Computed values

Crystal, Method, Remark, Result
MgS(100)/La2Si2O7(011) interface, r2SCAN+rVV10, -, separation work 0.816 J m-2; shortest nearest-neighbour distance across the interface 2.06 Å; interfacial dipole shift 3.03 eV
Pt(111)/cubic ZrO2(111) interface, r2SCAN+rVV10, this method failed a lab check: work of separation, separation work 1.27 J m-2
Ta2C(01-11)/SrS(100) interface, r2SCAN+rVV10, this method failed a lab check: work of separation, separation work 1.05 J m-2
Mo3Te4(10-11)/AlN(11-20) interface, r2SCAN+rVV10, this method failed a lab check: work of separation, separation work 0.856 J m-2
Mo(111)/YGe(010) interface, r2SCAN+rVV10, -, separation work 3.15 J m-2; shortest nearest-neighbour distance across the interface 2.54 Å; contact potential 1.44 eV
Fm-3m RbI(100) on Fd-3m ZnAl2S4(100), r2SCAN+rVV10, -, separation work 0.250 J m-2; shortest nearest-neighbour distance across the interface 3.08 Å; interfacial dipole shift -1.05 eV
"BaO(100)/Bi2SiO5(110) interface, coincidence cell 2", r2SCAN+rVV10, -, separation work 0.984 J m-2; shortest nearest-neighbour distance across the interface 2.09 Å; interfacial dipole shift -0.883 eV
"WC(10-11)/Nb(110) interface, coincidence cell 2", r2SCAN+rVV10, -, separation work 5.05 J m-2; shortest nearest-neighbour distance across the interface 2.29 Å; contact potential -0.473 eV
Fm-3m CsF(100) on Fm-3m PbSe(100), r2SCAN+rVV10, -, separation work 0.355 J m-2; shortest nearest-neighbour distance across the interface 3.07 Å; interfacial dipole shift -1.57 eV
Fm-3m PbSe(111) on R-3m Bi2GeTe4(0001), r2SCAN+rVV10, -, separation work 0.346 J m-2; shortest nearest-neighbour distance across the interface 3.46 Å; interfacial dipole shift -0.177 eV
RbBr(100)/Ca2V2O7(100) interface, r2SCAN+rVV10, -, separation work 0.622 J m-2; shortest nearest-neighbour distance across the interface 2.78 Å; interfacial dipole shift -0.802 eV
InAs(110)/ilmenite-type CaSnO3(01-12) interface, r2SCAN+rVV10, -, separation work 0.665 J m-2; shortest nearest-neighbour distance across the interface 2.19 Å; interfacial dipole shift 0.897 eV
BaNb7O9(001)/NaBr(100) interface, r2SCAN+rVV10, this method failed a lab check: work of separation, separation work 0.965 J m-2
AgAlS2(110)/TlBiS2(01-12) interface, r2SCAN+rVV10, -, separation work 0.735 J m-2; shortest nearest-neighbour distance across the interface 2.28 Å; interfacial dipole shift 0.688 eV
Im-3m Fe(100) on I4/mmm Ca4Bi2O(001), r2SCAN+rVV10, this method failed a lab check: work of separation, separation work 1.15 J m-2
Li3PO4(100)/ScAlN2(100) [wurtzite (11-20)] interface, r2SCAN+rVV10, -, separation work 1.01 J m-2; shortest nearest-neighbour distance across the interface 1.90 Å; interfacial dipole shift -1.29 eV
Pm-3m ScPt3(111) on R-3c Al2O3(0001), r2SCAN+rVV10, this method failed a lab check: work of separation, separation work 1.73 J m-2
PbBr2(101)/Pd3P2S8(0001) interface, r2SCAN+rVV10, -, separation work 0.144 J m-2; shortest nearest-neighbour distance across the interface 3.17 Å; interfacial dipole shift 0.195 eV
Fm-3m CaTe(100) on Cmce LaOS(201), r2SCAN+rVV10, -, separation work 0.663 J m-2; shortest nearest-neighbour distance across the interface 2.24 Å; interfacial dipole shift 0.698 eV
Sb(0001)/CdF2(111) interface, r2SCAN+rVV10, this method failed a lab check: work of separation, separation work 0.369 J m-2
Pd3Te2(010)/KCl(100) interface, r2SCAN+rVV10, this method failed a lab check: work of separation, separation work 0.382 J m-2
Pr(0001)/PtIn2(111) interface, r2SCAN+rVV10, -, separation work 2.24 J m-2; shortest nearest-neighbour distance across the interface 2.98 Å; contact potential -1.04 eV
"Fm-3m Rh(100) on Pm-3m TbMg(100), fit 2", r2SCAN+rVV10, -, separation work 4.68 J m-2; shortest nearest-neighbour distance across the interface 2.77 Å; contact potential 2.28 eV
Mg(10-10)/NaI(100) interface, r2SCAN+rVV10, this method failed a lab check: work of separation, separation work 0.237 J m-2
SrTiO3(100)/SrMnO3(100) interface, r2SCAN+rVV10, -, separation work 3.47 J m-2; shortest nearest-neighbour distance across the interface 1.89 Å; interfacial dipole shift -3.80 eV
I4/mmm Ca4As2O(001) on I4/mmm Ca4Sb2O(001), r2SCAN+rVV10, -, separation work 1.31 J m-2; shortest nearest-neighbour distance across the interface 3.01 Å; interfacial dipole shift -0.608 eV
P-6m2 WC(10-10) on Fd-3m LaRu2(111), r2SCAN+rVV10, -, separation work 3.58 J m-2; shortest nearest-neighbour distance across the interface 2.06 Å; contact potential 2.84 eV
Si2CN4(100)/CuInSe2(110) interface, r2SCAN+rVV10, -, separation work 0.803 J m-2; shortest nearest-neighbour distance across the interface 2.11 Å; interfacial dipole shift 0.706 eV
"Cu(100)/NdGa2(0001) interface, coincidence cell 4", r2SCAN+rVV10, -, separation work 2.74 J m-2; shortest nearest-neighbour distance across the interface 2.43 Å; contact potential 0.296 eV
Rh(001) on SrSnO3(001) (orthorhombic perovskite structure), r2SCAN+rVV10, this method failed a lab check: a work of adhesion's change between two substrates, ideal work of separation (W_sep) 2.28 J m-2; W_adh (upper limit 2 × metal surface energy) 2.28 J m-2; contact angle (CA) 105 °
MgI2(0001)/rhombohedral Al2O3(0001) interface, r2SCAN+rVV10, -, separation work 0.329 J m-2; shortest nearest-neighbour distance across the interface 2.90 Å; interfacial dipole shift -0.356 eV
MoO3(100)/BaS3(100) interface, r2SCAN+rVV10, -, separation work 0.346 J m-2; shortest nearest-neighbour distance across the interface 2.65 Å; interfacial dipole shift 0.892 eV